1. In12CuLa4 (space group Im-3m): r2SCAN electrons per atom (filled shells, La 5d) 2.4, band centre from the Fermi level (filled shells, La 5d) -2.20 eV, electrons per atom (filled shells, La 4f) 0.1, band centre from the Fermi level (filled shells, La 4f) -1.19 eV, electrons per atom (filled shells, Cu 3d) 9.7, band centre from the Fermi level (filled shells, Cu 3d) -3.50 eV
2. PuCaO2Br (space group P2_1/m): r2SCAN+U electrons per atom (filled shells, Pu 6d) 1.3, band centre from the valence band top (filled shells, Pu 6d) -4.35 eV, electrons per atom (filled shells, Pu 5f) 5.2, band centre from the valence band top (filled shells, Pu 5f) -0.73 eV, electrons per atom (filled shells, O 2p) 5.0, band centre from the valence band top (filled shells, O 2p) -3.63 eV